DFT results

With rev-vdW-DF2, we obtain for a two-dimensional (2D) nanosheet of LiNH$_2$O$_3$ [No. 14] (layer number N = 1) an electron affinity of 3.91 eV. Calculations on a sheet of FeS [P4/nmm] (1 layer) with r2SCAN+rVV10 yield a density of electronic states g(E) within roughly 0.2 eV on either side of the Fermi level of 0.434 states/eV per atom.